[DFT-LDA] trigonal HfZr2S6 [P-31m] (remark: doubtful: it includes the strain energy of another functional's geometry): energy relative to the composition-weighted average of HfS2 and ZrS2 in their P-3m1 forms = 0.360 meV per atom
[PET-MAD-S 1.6 (machine-learned potential)] trigonal Ga2Al2N3As [P3m1], P = 10 GPa: lowest zone-center optical phonon frequency (negative if imaginary) = 75.81 cm-1